{"formula": "(11-20)-oriented LiCuCl2 surface", "sg": "P3m1", "case": "5.8 Å film", "xc": "GGA-PBE", "mean distance to the nearest neighbour [Å]": 2.290, "distance between the film's outermost nuclei [Å]": 4.244, "shortest distance between two atoms [Å]": 2.263}
{"formula": "BiSbSeTe2", "sg": "P2/m", "case": "free-standing 2D crystal, 1 layer", "xc": "r2SCAN+D3(BJ)", "mean distance to the nearest neighbour [Å]": 2.995, "height between the outermost atoms [Å]": 7.188, "lattice constant a [Å]": 4.234, "lattice constant b [Å]": 7.348}
{"formula": "(11-20)-oriented InGaNAs surface", "sg": "P3m1", "case": "7.2 Å film", "xc": "GGA-PBEsol", "mean distance to the nearest neighbour [Å]": 2.145, "distance between the film's outermost nuclei [Å]": 6.855, "shortest distance between two atoms [Å]": 1.901}
{"formula": "MgZnTe2", "sg": "P3m1", "case": "(11-20) surface, 6.7 Å film", "xc": "GGA-PBE", "mean distance to the nearest neighbour [Å]": 2.678, "distance between the film's outermost nuclei [Å]": 4.998, "shortest distance between two atoms [Å]": 2.601}
{"formula": "(001)-oriented ZrGe surface", "sg": "Fm-3m", "case": "10.8 Å film", "xc": "GGA-PBEsol", "mean distance to the nearest neighbour [Å]": 2.666, "distance between the film's outermost nuclei [Å]": 8.505, "shortest distance between two atoms [Å]": 2.630}
{"formula": "(110)-oriented PdSn4 surface", "sg": "Ccce", "case": "8.4 Å film", "xc": "r²SCAN", "mean distance to the nearest neighbour [Å]": 2.706, "distance between the film's outermost nuclei [Å]": 7.309, "shortest distance between two atoms [Å]": 2.679}
{"formula": "(001)-oriented KSbS2 surface", "sg": "C2/c", "case": "5.9 Å film", "xc": "GGA-PBE", "mean distance to the nearest neighbour [Å]": 2.623, "distance between the film's outermost nuclei [Å]": 3.220, "shortest distance between two atoms [Å]": 2.359}
{"formula": "Fe3CoB2", "sg": "Fmm2", "case": "(110) surface, 3.5 Å film", "xc": "LDA", "mean distance to the nearest neighbour [Å]": 1.956, "distance between the film's outermost nuclei [Å]": 2.448, "shortest distance between two atoms [Å]": 1.821}
{"formula": "(100)-oriented β-InGaO3 surface", "case": "19.1 Å film", "xc": "GGA-PBEsol", "mean distance to the nearest neighbour [Å]": 1.907, "distance between the film's outermost nuclei [Å]": 17.02, "shortest distance between two atoms [Å]": 1.822}
{"formula": "(001)-oriented Ta3Ge4Si2 surface", "sg": "C222", "case": "13.3 Å film", "xc": "GGA-PBEsol", "mean distance to the nearest neighbour [Å]": 2.613, "distance between the film's outermost nuclei [Å]": 11.45, "shortest distance between two atoms [Å]": 2.520}
{"formula": "KAsF6", "sg": "R-3", "case": "(11-20) surface, 11.1 Å film", "xc": "r²SCAN", "mean distance to the nearest neighbour [Å]": 1.876, "distance between the film's outermost nuclei [Å]": 10.07, "shortest distance between two atoms [Å]": 1.733}
{"formula": "(100)-oriented Cu2Zn surface", "sg": "C2/m", "case": "3.9 Å film", "xc": "GGA-PBE", "mean distance to the nearest neighbour [Å]": 2.501, "distance between the film's outermost nuclei [Å]": 2.652, "shortest distance between two atoms [Å]": 2.480}
{"formula": "(110)-oriented CaF2-type AuIn2 surface", "case": "4.7 Å film", "xc": "GGA-PBE", "mean distance to the nearest neighbour [Å]": 2.885, "distance between the film's outermost nuclei [Å]": 2.577, "shortest distance between two atoms [Å]": 2.885}
{"formula": "(100)-oriented β-Hg surface", "sg": "I4/mmm", "case": "13.3 Å film", "xc": "GGA-PBEsol", "mean distance to the nearest neighbour [Å]": 3.164, "distance between the film's outermost nuclei [Å]": 11.49, "shortest distance between two atoms [Å]": 3.149}
{"formula": "rhombohedral graphite (C)", "sg": "R-3m", "case": "sheet, 4 layers", "xc": "rev-vdW-DF2", "mean distance to the nearest neighbour [Å]": 1.423, "height between the outermost atoms [Å]": 9.987, "mean spacing of the layers [Å]": 3.329}
{"formula": "(0001)-oriented VAlO3 surface", "sg": "R-3", "case": "9.1 Å film", "xc": "GGA-PBEsol", "mean distance to the nearest neighbour [Å]": 1.866, "distance between the film's outermost nuclei [Å]": 7.709, "shortest distance between two atoms [Å]": 1.803}
{"formula": "(111)-oriented Cu2O surface", "sg": "Pn-3m", "case": "9.7 Å film", "xc": "GGA-PBEsol", "mean distance to the nearest neighbour [Å]": 1.829, "distance between the film's outermost nuclei [Å]": 8.670, "shortest distance between two atoms [Å]": 1.806}
{"formula": "NaAlGe", "sg": "P4/nmm", "case": "(100) surface, 6.3 Å film", "xc": "GGA-PBE", "mean distance to the nearest neighbour [Å]": 2.764, "distance between the film's outermost nuclei [Å]": 4.581, "shortest distance between two atoms [Å]": 2.517}
{"formula": "GaAl2P3", "case": "thin (010)-oriented layer, about 12 Å thick ({110} on the underlying cubic axes), with N for the outermost P", "xc": "GGA-PBEsol", "mean distance to the nearest neighbour [Å]": 2.164, "height between the outermost atoms [Å]": 8.464, "distance from a replaced site to the nearest atom of the rest of the film [Å]": 1.954}
{"formula": "SrZnPF", "case": "thin (100)-oriented layer, about 8 Å thick, with Ni for the outermost Zn", "xc": "GGA-PBE", "mean distance to the nearest neighbour [Å]": 2.330, "height between the outermost atoms [Å]": 6.641, "distance from a replaced site to the nearest atom of the rest of the film [Å]": 2.180}
{"formula": "(100)-oriented VNbO4 surface", "sg": "Imm2", "case": "7.9 Å film", "xc": "GGA-PBEsol", "mean distance to the nearest neighbour [Å]": 1.835, "distance between the film's outermost nuclei [Å]": 6.288, "shortest distance between two atoms [Å]": 1.803}
{"formula": "(010)-oriented TaW2 surface", "sg": "Fmmm", "case": "4.6 Å film", "xc": "GGA-PBE", "mean distance to the nearest neighbour [Å]": 2.636, "distance between the film's outermost nuclei [Å]": 2.333, "shortest distance between two atoms [Å]": 2.565}
{"formula": "(001)-oriented VSi2 surface", "sg": "Fddd", "case": "8.3 Å film", "xc": "LDA", "mean distance to the nearest neighbour [Å]": 2.434, "distance between the film's outermost nuclei [Å]": 6.382, "shortest distance between two atoms [Å]": 2.382}
{"formula": "(100)-oriented RbAuS surface", "sg": "Cmcm", "case": "9.9 Å film", "xc": "GGA-PBEsol", "mean distance to the nearest neighbour [Å]": 2.633, "distance between the film's outermost nuclei [Å]": 6.603, "shortest distance between two atoms [Å]": 2.301}
{"formula": "Ag2CuSn", "sg": "P21/m", "case": "(010) surface, 9.1 Å film", "xc": "r²SCAN", "mean distance to the nearest neighbour [Å]": 2.699, "distance between the film's outermost nuclei [Å]": 7.161, "shortest distance between two atoms [Å]": 2.634}
{"formula": "(111)-oriented L12 Ag3In surface", "case": "9.8 Å film", "xc": "GGA-PBE", "mean distance to the nearest neighbour [Å]": 2.968, "distance between the film's outermost nuclei [Å]": 7.891, "shortest distance between two atoms [Å]": 2.959}
{"formula": "(10-10)-oriented HfTaC2 surface", "sg": "R-3m", "case": "5.5 Å film", "xc": "GGA-PBEsol", "mean distance to the nearest neighbour [Å]": 2.067, "distance between the film's outermost nuclei [Å]": 4.413, "shortest distance between two atoms [Å]": 1.981}
{"formula": "(010)-oriented Pb6SSe2Te3 surface", "sg": "C2/m", "case": "6.6 Å film", "xc": "GGA-PBEsol", "mean distance to the nearest neighbour [Å]": 2.981, "distance between the film's outermost nuclei [Å]": 4.565, "shortest distance between two atoms [Å]": 2.862}
{"formula": "(100)-oriented TiVGeSi3 surface", "sg": "C2", "case": "6.2 Å film", "xc": "GGA-PBE", "mean distance to the nearest neighbour [Å]": 2.503, "distance between the film's outermost nuclei [Å]": 4.556, "shortest distance between two atoms [Å]": 2.405}
{"formula": "(10-10)-oriented TiSiC2 surface", "sg": "P63mc", "case": "8.4 Å film", "xc": "GGA-PBE", "mean distance to the nearest neighbour [Å]": 1.905, "distance between the film's outermost nuclei [Å]": 7.726, "shortest distance between two atoms [Å]": 1.793}
{"formula": "WMoS2Te2", "sg": "Cm", "case": "free-standing 2D crystal, 2 layers", "xc": "PBE+D3(BJ)", "mean distance to the nearest neighbour [Å]": 2.512, "height between the outermost atoms [Å]": 9.908, "mean spacing of the layers [Å]": 6.508}
{"formula": "(100)-oriented RuCuAl4 surface", "sg": "P21/m", "case": "4.1 Å film", "xc": "GGA-PBEsol", "mean distance to the nearest neighbour [Å]": 2.444, "distance between the film's outermost nuclei [Å]": 2.167, "shortest distance between two atoms [Å]": 2.404}